Experiment gives KH (Fm-3m) a formation enthalpy of -13.6 kcal/mol, or -0.295 eV/atom (298 K). Within r²SCAN+rVV10, NaCl-type potassium hydride is found to have a formation enthalpy of -0.31 eV per atom.
Within r²SCANh, Li2O6TeW (P2_1/c, #14) (single point on the r2SCAN geometry) is found to have a calculated minimum direct band gap of 4.79 eV.